[r2SCAN meta-GGA] Ga7P4As3 (space group #160): harmonic mean of the directional hole effective masses = 0.188 m_0
[r2SCAN meta-GGA] HfTa2Ti3N6 (space group #187): DOS within ~0.4 eV of EF = 0.379 states/eV per atom